Simulation summary

crystal & symmetry & case & theory & result \\
\hline
magnesium sulfide (MgS) & F-43m, no. 216 & carriers: both & full matrix elements in PBEsol, on HSE06's bands & electron mobility from full matrix elements 230 cm²/(V s); hole mobility from full matrix elements 8 cm²/(V s) \\
AgCd2AlTe4 & I-4, no. 82 & carriers: electrons & full matrix elements in PBEsol, on HSE06's bands & electron mobility from full matrix elements 1200 cm²/(V s) \\
Na3LaO3 & Pm-3m, no. 221 & - & full matrix elements in PBEsol, on HSE06's bands & electron mobility from full matrix elements 82 cm²/(V s) \\
Ag2InAlO4 & P-3m1, no. 164 & - & full matrix elements in PBEsol, on HSE06's bands & electron mobility from full matrix elements 270 cm²/(V s) \\
Ba2PCl & R-3m, no. 166 & - & full matrix elements in PBEsol, on HSE06's bands & electron mobility from full matrix elements 33 cm²/(V s) \\
BaSi7P10 & P1 & - & full matrix elements in PBEsol, on HSE06's bands & electron mobility from full matrix elements 180 cm²/(V s) \\
MgZnTeSe & R3m, no. 160 & carriers: electrons & full matrix elements in PBEsol, on HSE06's bands & electron mobility from full matrix elements 630 cm²/(V s) \\
TlYS2 & R-3m, no. 166 & carriers: electrons & full matrix elements in PBEsol, on HSE06's bands & electron mobility from full matrix elements 13 cm²/(V s) \\